Computed values

| compound | system | method | remark | harmonic wavenumber (intensity-weighted mean) [cm-1] |
|---|---|---|---|---|
| (101)-oriented alpha-cristobalite SiO₂ with 4.9 Q3 Si-OH surface sites per nm² | band of the bend of OH bonded to Si (mixed with the Si-O stretch of OH bonded to Si; the lower in wavenumber of 2 such; 2 modes per cell) at the reacting site before the step O-H* + MoOCl4 → O-MoOCl3* + HCl, A_cell = 1.6 nm² | PBEsol | such values missed their lab check in r2SCAN+rVV10 | 923 |